Q: What does MVS give for a sheet of ScSb3Se4Te2 [Pm] (layer number N = 1) (remark: doubtful)?
A: The ionization potential is 4.92 eV.

Q: What does HSE06 hybrid DFT give for the (001) KGaSe2 surface [C2/c] (21.4 Å thick film)?
A: The ionization potential is 5.89 eV.